Simulation summary

* SnGe (Cm), P_Ge (next to 2 Ge and 2 Sn), 1 of 18 replaced: DFT (r2SCAN) cell parameter a 14.31 Å, lattice constant b 4.358 Å, c lattice constant 6.104 Å, average distance from the impurity site to the 4 nearest atoms 2.571 Å, ΔV/V (per-atom volumes) -0.109 %
* MgCd2S3 (P3m1), Ga_Cd (site 4 of 4), 1 of 12 replaced: DFT (r2SCAN) cell parameter a 4.117 Å, c lattice constant 19.96 Å, average distance from the impurity site to the 4 nearest atoms 2.344 Å, ΔV/V (per-atom volumes) -0.367 %
* TiRuCoAl (F-43m): DFT (r2SCAN) cell parameter a 5.917 Å, volumetric mass density 7.532 g/cm³, average nearest-neighbor distance 2.562 Å, shortest interatomic distance d_min 2.562 Å
* TaNbInC (P-6m2): DFT (r2SCAN) cell parameter a 3.168 Å, c lattice constant 14.44 Å, volumetric mass density 10.61 g/cm³, average nearest-neighbor distance 2.393 Å, shortest interatomic distance d_min 2.174 Å
* Sr2Pd3CuZn4 (P-4m2), Al substituting for Zn (site 1 of 3), 12.5% Al: DFT (r2SCAN) cell parameter a 4.339 Å, average distance from the impurity site to the 4 nearest atoms 2.513 Å, ΔV/V (per-atom volumes) 0.384 %
* Sr2Cu3O5 (Cmmm), S_O (site 2 of 3), 1 of 20 replaced: DFT (r2SCAN) cell parameter a 3.966 Å, lattice constant b 19.53 Å, c lattice constant 3.489 Å, average distance from the impurity site to the 3 nearest atoms 2.095 Å, ΔV/V (per-atom volumes) 2.793 %
* Ag2Zn7 (P-31m): DFT (r2SCAN) cell parameter a 4.834 Å, c lattice constant 6.604 Å
* CdZn3Se4 (P-4m2): DFT (r2SCAN) cell parameter a 4.072 Å, c lattice constant 11.65 Å
* ZrGe3, (001) film, about 10 Å thick: DFT-PBEsol cell parameter a 3.844 Å, lattice constant b 19.49 Å, average nearest-neighbor distance 2.572 Å, distance between the outermost atomic planes 7.811 Å
* FeSi-type PtAl, Si_Pt, x_Si = 6.25%: DFT (r2SCAN) cell parameter a 4.892 Å, average distance from the impurity site to the 7 nearest atoms 2.714 Å, ΔV/V (per-atom volumes) 0.812 %
* Sr2MgAu4Ge3 (P-4m2), Ni_Au (site 1 of 3), 1 of 16 replaced: DFT (r2SCAN) cell parameter a 4.441 Å, c lattice constant 10.89 Å, average distance from the impurity site to the 4 nearest atoms 2.430 Å, ΔV/V (per-atom volumes) -1.165 %
* Ba4PbAt4 (C2/m): hybrid DFT (HSE06) cell parameter a 17.33 Å, lattice constant b 5.180 Å, c lattice constant 12.43 Å, volumetric mass density 5.452 g/cm³, average nearest-neighbor distance 3.517 Å, lattice angle β of the conventional cell 119.4 deg
* Co3Ni2Si5 (P4/mmm): DFT (r2SCAN) cell parameter a 2.785 Å, c lattice constant 13.60 Å, volumetric mass density 6.839 g/cm³, average nearest-neighbor distance 2.383 Å, shortest interatomic distance d_min 2.372 Å
* Ta2FeIr2NiZn2 (P-4m2): DFT-PBEsol cell parameter a 3.995 Å, c lattice constant 6.876 Å
* ilmenite CdSnO3, Y_Sn, 1 of 8 replaced: DFT-PBEsol cell parameter a 5.521 Å, c lattice constant 14.88 Å, average distance from the impurity site to the 6 nearest atoms 2.249 Å, ΔV/V (per-atom volumes) 0.923 %
* L12 PdCu3, Fe_Cu, 1 of 24 replaced: DFT (r2SCAN) cell parameter a 3.676 Å, average distance from the impurity site to the 12 nearest atoms 2.604 Å, ΔV/V (per-atom volumes) 0.281 %
* MnAl (Pm-3m): DFT (r2SCAN) cell parameter a 3.027 Å [experiment: a = 2.98 Å (CsCl type)]
* Y2HfO5 (C2/c): hybrid DFT (HSE06) cell parameter a 11.73 Å, lattice constant b 5.489 Å, c lattice constant 7.633 Å
* Cd5Hg3Te8 (P-4), Zn_Cd (site 2 of 4), 1 of 10 replaced: DFT (r2SCAN) cell parameter a 6.538 Å, c lattice constant 13.06 Å, average distance from the impurity site to the 4 nearest atoms 2.677 Å, ΔV/V (per-atom volumes) -1.297 %
* Ca2In5Ga (I4/mmm), Pb_In (next to 4 Ca, 2 Ga and 6 In), 1 of 20 replaced: DFT (r2SCAN) cell parameter a 6.521 Å, c lattice constant 9.406 Å, average distance from the impurity site to the 12 nearest atoms 3.316 Å, ΔV/V (per-atom volumes) 0.807 %
* MoNiAu2 (P4mm): DFT (r2SCAN) (remark: doubtful: the cell's symmetry or starting geometry may have kept it from a lower structure) cell parameter a 2.765 Å, c lattice constant 7.928 Å
* Ge4S2SeTe (Cc): r2SCAN+rVV10 cell parameter a 7.584 Å, lattice constant b 21.93 Å, c lattice constant 5.942 Å
* La2Ir4ZnGe3 (P-4m2), Hg_Zn, 1 of 4 replaced: DFT (r2SCAN) cell parameter a 4.252 Å, c lattice constant 10.40 Å, average distance from the impurity site to the 4 nearest atoms 2.661 Å, ΔV/V (per-atom volumes) 1.012 %
* BaAu2O2 (Fddd), Sr_Ba, 1 of 6 replaced: DFT (r2SCAN) cell parameter a 8.469 Å, lattice constant b 8.453 Å, average distance from the impurity site to the 2 nearest atoms 2.495 Å, ΔV/V (per-atom volumes) -1.345 %
* KYSiS4 (P21), Hf substituting for Y, 1 in 4: DFT (r2SCAN) cell parameter a 6.352 Å, lattice constant b 6.581 Å, c lattice constant 8.580 Å, average distance from the impurity site to the 7 nearest atoms 2.710 Å, ΔV/V (per-atom volumes) -1.622 %
* Rb2NaRhCl6 (P-3m1): hybrid DFT (HSE06) cell parameter a 7.123 Å, c lattice constant 6.716 Å, volumetric mass density 2.867 g/cm³, average nearest-neighbor distance 2.597 Å, shortest interatomic distance d_min 2.352 Å
* MgZn5O6 (P-4m2), Al_Zn (site 1 of 3), 1 of 20 replaced: DFT (r2SCAN) cell parameter a 3.229 Å, c lattice constant 13.58 Å, average distance from the impurity site to the 4 nearest atoms 1.796 Å, ΔV/V (per-atom volumes) 0.013 %
* Cd2Zn2Se3Te (Pm): DFT (r2SCAN) cell parameter a 6.984 Å, lattice constant b 4.242 Å, c lattice constant 7.338 Å, lattice angle β of the conventional cell 90.01 deg
* Hf2MoN3 (P-6m2), O_N (site 3 of 3), 1 of 24 replaced: DFT (r2SCAN) cell parameter a 3.039 Å, c lattice constant 16.59 Å, average distance from the impurity site to the 6 nearest atoms 2.272 Å, ΔV/V (per-atom volumes) -0.004 %
* SnS2 (I-42d), Al substituting for Sn, 1 in 10: DFT (r2SCAN) cell parameter a 5.761 Å, c lattice constant 10.06 Å, average distance from the impurity site to the 4 nearest atoms 2.255 Å, ΔV/V (per-atom volumes) -3.332 %
* GeAsSe, Si_As in a sheet, 1 of 12 replaced: DFT (r2SCAN) cell parameter a 3.813 Å, lattice constant b 6.971 Å, distance between the outermost atomic planes 3.497 Å, average distance from the impurity site to the 3 nearest atoms 2.435 Å, relative change in area per atom -0.410 %
* 2H-WS2, C_S, 1 of 16 replaced: r2SCAN+D3(BJ) cell parameter a 3.169 Å, c lattice constant 12.33 Å, average distance from the impurity site to the 3 nearest atoms 2.026 Å, ΔV/V (per-atom volumes) -0.452 %